DFT results

Q: What does ωB97M-V/SMD//B3LYP-D4 give for the second intermediate in the aqueous cleavage of the Ti-O bond of Ti(OH)3-OTi(OH)3 (a cluster model of TiO2) by HF (3 further explicit waters, etchant at 1 mol/L, a path on which the metal first binds the new group; at this point: with the bond whole and a new group other than water on the metal)?
A: The Ti-O Wiberg bond order (bond to the leaving group) is 0.50, the intrinsic atomic orbital charge on the central Ti is 1.48 e, the intrinsic atomic orbital charge on the leaving O is -0.81 e and the Ti-F Wiberg bond order (new bond) is 0.66.